Simulation summary

With r²SCAN+rVV10//rev-vdW-DF2, we obtain for the reaction MoO2Cl* → MoO2* + Cl* on Si-terminated Mo3Si(110) (remark: the same calculation in rev-vdW-DF2 missed its lab check) a forward activation barrier from the adsorbed reactant of 0.44 eV.
Calculations on cleavage of hydrogen from surface-bound CH₃O, with HCHO and H both staying adsorbed, on θ-CuAl₂(001) terminated by aluminum with RPBE//rev-vdW-DF2 yield a forward activation barrier from the adsorbed reactant of 1.70 eV.
Calculations on the reaction Ru(CH2CHCH2)2(cod)* → Ru(CH2CHCH2)(CH2CHCH)(cod)* + H* on Ru(0001) (cod: 1,5-cyclooctadiene) with optB88-vdW//rev-vdW-DF2 (remark: the same calculation in rev-vdW-DF2 missed its lab check; it probably has a faster way to split) yield a forward activation barrier from the adsorbed reactant of 0.25 eV and a TS energy vs. gas-phase reactant of -1.20 eV.
Calculations on the reaction Rh(acac)(cod)* → Rh(cyclo[CH2CH2CHCHCH2CHCHCH])(acac)* + H* on Rh(111) precovered with 5.7 NH per nm² (1.57 nm² cell, acac: acetylacetonate, cod: 1,5-cyclooctadiene) with rev-vdW-DF2 (remark: this method missed its lab check on clean surfaces' barriers) yield a forward activation barrier from the adsorbed reactant of 1.59 eV and a TS energy vs. gas-phase reactant of 0.30 eV.
With RPBE//rev-vdW-DF2, we obtain for the CH₃CH* → CH₃C* + H* step on the Si-terminated PtSi(011) slab (axes b < a < c) a forward activation barrier from the adsorbed reactant of 1.57 eV.
With RPBE//rev-vdW-DF2, we obtain for the decomposition of surface-bound N₂ to 2 surface-bound nitrogen atoms on the Cu(111) facet a forward activation barrier from the adsorbed reactant of 4.53 eV and a TS energy vs. gas-phase reactant of 4.59 eV.
With optB88-vdW//rev-vdW-DF2, we obtain for Al(CH₃)₂Br* dissociation into Al(CH₃)Br* and CH₃* on Mo(111) (remark: the same calculation in rev-vdW-DF2 missed its lab check) a forward activation barrier from the adsorbed reactant of 0.53 eV and a TS energy vs. gas-phase reactant of -2.70 eV.
With RPBE//rev-vdW-DF2, we obtain for Sc(C₂H₅)I₂* dissociation into ScI₂* and C₂H₅* on the Al/Sc-terminated Al₃Sc(111) surface a forward activation barrier from the adsorbed reactant of 0.60 eV.
Calculations on H atom transfer from adsorbed AlH₂(CH₃O) to the Al-terminated Al₃Ta(110) surface, leaving AlH(CH₃O)* with r²SCAN+rVV10//rev-vdW-DF2 (remark: the same calculation in rev-vdW-DF2 missed its lab check; the top lies below the separated reactants or products) yield a forward activation barrier from the adsorbed reactant of 0.53 eV and a TS energy vs. gas-phase reactant of -2.24 eV.
Calculations on the reaction Ni(dmap)* → Ni(CH3N(CH3)CH2C(CH3)O)* + H* on Al/Ni-terminated NiAl(110) (dmap: 1-dimethylamino-2-propoxide) with RPBE//rev-vdW-DF2 (remark: the barrier may be too low, as DFT didn't follow the whole path) yield a forward activation barrier from the adsorbed reactant of 1.16 eV.
With r²SCAN+rVV10//rev-vdW-DF2, we obtain for the reaction SiCl3N(CH3)2* → SiCl2N(CH3)2* + Cl* on Si/Ti-terminated C54-TiSi2(131) (axes a < b < c) (remark: the same calculation in rev-vdW-DF2 missed its lab check) a forward activation barrier from the adsorbed reactant of 0.22 eV and a TS energy vs. gas-phase reactant of -1.05 eV.
With r²SCAN+rVV10//rev-vdW-DF2, we obtain for the reaction Rh(cyclo[CCHCHCHCH])(CO)2* → Rh(CO)2* + cyclo[CCHCHCHCH]* on Si-terminated MnP-type RhSi(011) (axes b < a < c) (remark: the same calculation in rev-vdW-DF2 missed its lab check) a forward activation barrier from the adsorbed reactant of 0.55 eV.
Calculations on the reaction SiHCl3* → SiHCl2* + Cl* on Si-terminated hexagonal MoSi2(10-11) with RPBE//rev-vdW-DF2 (remark: the saddle is mainly another motion than the bond's breaking; further bonds break past the saddle; the reactant is unbound in this method, so this means little) yield a forward activation barrier from the adsorbed reactant of 0.68 eV.
Calculations on the decomposition of adsorbed Rh(CH₃CH(CH₂)CH₃)(CO)₂ to adsorbed Rh(CO)₂ and CH₃CH(CH₂)CH₃ species on the Al/Rh-terminated (110) surface of RhAl with RPBE//rev-vdW-DF2 yield a forward activation barrier from the adsorbed reactant of 0.71 eV.
With optB88-vdW//rev-vdW-DF2, we obtain for the reaction Al(CH3)(Cp)* → Al(CH3)* + (Cp)* on Al-terminated RuAl(100) (remark: the same calculation in rev-vdW-DF2 missed its lab check) a forward activation barrier from the adsorbed reactant of 0.53 eV.
Calculations on CH₃OH* → CH₃O* + H* on Ir(111) precovered with 13.6 F/nm² (1.03 nm² cell) with RPBE//rev-vdW-DF2 yield a forward activation barrier from the adsorbed reactant of 1.77 eV, a reverse activation energy relative to the separately adsorbed products of 0.51 eV and a ΔETS relative to the clean surface (gas-phase reference for both) of 0.10 eV.
Calculations on the reaction Ta((CH3)3CN)(NH3)* → Ta(NH3)* + (CH3)3CN* on N-terminated ε-TaN(10-11) with optB88-vdW//rev-vdW-DF2 (remark: the same calculation in rev-vdW-DF2 missed its lab check; the saddle has no imaginary mode on a rigid slab) yield a forward activation barrier from the adsorbed reactant of 0.91 eV.
With r²SCAN+rVV10//rev-vdW-DF2, we obtain for the reaction Co(acac)* → Co* + acac* on Al/Co-terminated CoAl(110) (acac: acetylacetonate) (remark: the same calculation in rev-vdW-DF2 missed its lab check; the energy of spin polarization is rev-vdW-DF2's; the program warned about an electronic state; may be too high, as its change with spin is borrowed; DFT didn't follow the whole path; the slab's lower magnetic state isn't used) a forward activation barrier from the adsorbed reactant of 1.21 eV.
With optB88-vdW//rev-vdW-DF2, we obtain for the reaction CH3CH(CH3)NH2* → CH3CH(CH3)NH* + H* on Si-terminated CoSi2(111) (remark: the same calculation in rev-vdW-DF2 missed its lab check) a forward activation barrier from the adsorbed reactant of 0.94 eV and a TS energy vs. gas-phase reactant of -0.32 eV.
With optB88-vdW//rev-vdW-DF2, we obtain for the reaction CH2OH* → CH2* + OH* on Ni(111) (remark: the same calculation in rev-vdW-DF2 missed its lab check) a forward activation barrier from the adsorbed reactant of 0.63 eV.
With r²SCAN+rVV10//rev-vdW-DF2, we obtain for the reaction HCN* → CH* + N* on Ni/Si-terminated NiSi(010) (axes b < a < c) (remark: the same calculation in rev-vdW-DF2 missed its lab check) a forward activation barrier from the adsorbed reactant of 1.21 eV and a TS energy vs. gas-phase reactant of -0.85 eV.
Calculations on HCO(ads) → CO(ads) + H(ads) on Si-terminated tetragonal WSi₂(112) with rev-vdW-DF2 (remark: this method missed its lab check) yield a forward activation barrier from the adsorbed reactant of 1.20 eV.
Calculations on the reaction MoCp(NH)* → Mo(NH)* + (Cp)* on Mo/N-terminated β-Mo2N(001) with RPBE//rev-vdW-DF2 (remark: the saddle has no imaginary mode on a rigid slab; close to its periodic image, so may depend on the cell's size; a much lower path may exist; DFT didn't follow the whole path) yield a forward activation barrier from the adsorbed reactant of 2.57 eV.
Calculations on BO* dissociation to B* and O* on δ-Ni₂Si(100) with Ni termination (indexed with b < a < c) with r²SCAN+rVV10//rev-vdW-DF2 (remark: the same calculation in rev-vdW-DF2 missed its lab check) yield a forward activation barrier from the adsorbed reactant of 2.04 eV.